| Crystal | Space group | System | Method | Remark | C_Q(¹⁰¹Ru) [MHz] |
|---|---|---|---|---|---|
| monoclinic hafnium dioxide | P21/c | Ru at an interstitial site (Ru_i), charge +1, spin 1/2, about Ci symmetry, nucleus: Ru with 4 O at 2.06 to 2.07 Å and 2 Hf at 2.52 Å, part of the defect and with the most spin | DD-PBE0 on HSE06 geometries | not checked against measurements | 194 |